We ran r2SCAN meta-GGA on MnTh2N3 (space group No. 71) and found that its energy of antiparallel relative to parallel spins with identical cell and atomic positions is -103.2 meV per magnetic atom, its change in E_AFM − EFM per 1% volume expansion is 6.50 meV per magnetic atom, its FM/AFM ratio of local magnetic moment magnitudes is 1.08 and its volume expansion with ferromagnetically aligned spins relative to antiferromagnetically aligned spins is 0.60 %.